Computed values

With r2SCAN meta-GGA, we obtain for Pd2 Si2 Tm1 in I4/mmm, no. 139 a states at the Fermi level per eV per atom of its element (Tm 5d) of 0.56, a states at the Fermi level per eV per atom of its element (Pd 4d) of 0.31 and a states at the Fermi level per eV per atom of its element (Si 3p) of 0.32. With r2SCAN meta-GGA, we obtain for TaAgAu2 in R3m a nearest neighbours (Ta–Au) of 2.85 Å and a nearest neighbours (Ag–Au) of 2.93 Å. With r2SCAN+rVV10, we obtain for Y$_2$LaCa$_3$Te$_6$ in #12 a volume of 30.9 Å³/atom. Calculations on Al$_2$CuLa in #63 with r2SCAN meta-GGA yield an interband ε2 (0.5 eV) of 47, an interband ε2 (0.75 eV) of 32, an interband ε2 (1 eV) of 21, an interband ε2 (1.25 eV) of 18, an interband ε2 (1.5 eV) of 18 and an interband ε2 (2 eV) of 16. With r2SCAN+rVV10 shifted to the HSE06 gap, we obtain for C6H4F2O in P212121 a refractive index at 589 nm (along a) of 1.73, a refractive index at 589 nm (along b) of 1.78 and a refractive index at 589 nm (along c) of 1.76. With r2SCAN meta-GGA, we obtain for MgIn(BO3)2 in R-3 a resistivity times mean free path along worst axis of 165 ×10⁻¹⁶ Ω m² and a spin polarisation of current of -100 %. With r2SCAN meta-GGA, we obtain for ordered Ba$_{0.5}$Sr$_{0.5}$Pt in #38 a nearest neighbours (Pt–Pt) of 2.79 Å, a nearest neighbours (Sr–Pt) of 3.18 Å and a nearest neighbours (Ba–Pt) of 3.22 Å. With r2SCAN meta-GGA, we obtain for PtCaGe$_2$Si in #107 a width of hyperbolic range of 0.00 eV and a mean interband ε2 from 800 to 2500 nm of 34. Calculations on Ru-99 Moessbauer spectrometry of Ru$_4$MnSr$_{10}$O$_{20}$ in #139 with r2SCAN meta-GGA yield a mean isomer shift against Ru metal of -0.25 mm/s. With r2SCAN meta-GGA, we obtain for W$_2$CuYBa$_4$O$_{12}$ in #123 a bulk over shear modulus of 2.10, a longitudinal sound speed of 5.42 km/s, a transverse sound speed of 2.92 km/s, a mean sound speed of 3.26 km/s, a Debye temperature of 399 K and a minimum lattice thermal conductivity of 1.1 W/(m K). Calculations on AcLaNa$_2$S$_4$ in #10 with r2SCAN+rVV10 yield an electrons per atom (filled shells, S 3p) of 4.8 and a band centre from the valence band top (filled shells, S 3p) of -1.04 eV. With r2SCAN+rVV10, we obtain for Ag$_2$K$_3$Cl$_6$ in #139 a states at the Fermi level per eV per atom of its element (Ag 4d) of 0.26 and a states at the Fermi level per eV per atom of its element (Cl 3p) of 0.12. Calculations on Bi$_2$AlHf$_4$ in #140 with r2SCAN meta-GGA yield an electrons per atom (filled shells, Bi 6p) of 3.5 and a band centre from the Fermi level (filled shells, Bi 6p) of -3.02 eV. With r2SCAN meta-GGA, we obtain for IrSi$_{64}$ in #215 a mean Bader basin volume (Ir) of 20.8 Å³ and a mean Bader basin volume (Si) of 19.9 Å³. Calculations on Ta$_4$Mn$_2$Zn$_3$O$_{16}$ in #1 with r2SCAN+U yield a formation energy of -2.58 eV/atom. Calculations on MnV$_2$Si in #40 with r2SCAN meta-GGA yield a volume of 12.1 Å³/atom. With r2SCAN meta-GGA, we obtain for Ca2Pt3Ge2 in C2/m a mean Bader basin volume (Ca) of 13.2 Å³, a mean Bader basin volume (Pt) of 23.9 Å³ and a mean Bader basin volume (Ge) of 18.0 Å³. With r2SCAN+rVV10, we obtain for Au$_2$BaSiS$_4$ in #23 a bulk modulus of 39 GPa. With r2SCAN meta-GGA, we obtain for ZnPtIrMg in #216 a mean Bader basin volume (Mg) of 4.7 Å³, a mean Bader basin volume (Ir) of 21.1 Å³, a mean Bader basin volume (Pt) of 20.9 Å³ and a mean Bader basin volume (Zn) of 10.3 Å³. Calculations on AlCaSr$_2$O$_4$F in #69 with r2SCAN meta-GGA yield a bulk over shear modulus of 1.57, a longitudinal sound speed of 6.62 km/s, a transverse sound speed of 3.89 km/s, a mean sound speed of 4.31 km/s, a Debye temperature of 540 K and a minimum lattice thermal conductivity of 1.4 W/(m K). With r2SCAN meta-GGA, we obtain for TlNbP$_2$O$_8$ in #12 a distance to the next valence band of 0.14 eV. With r2SCAN+U+rVV10, we obtain for RbCoRhCl6 in C2 an other spins edge below the valence band top of 0.04 eV and an other spins edge above the conduction band bottom of 0.00 eV. With r2SCAN+rVV10, we obtain for C14H15BrN2O2 in C2 a hole mass (along b) of 4.1 m_e and a hole mass (at 2° from a) of 10 m_e. With r2SCAN meta-GGA, we obtain for In$_2$Ba$_7$Se$_6$F$_8$ in #12 an electron mass (along b) of 0.19 m_e, an electron mass (at 2° from c) of 0.67 m_e and an electron mass (at 2° from the normal to the bc plane) of 2.6 m_e.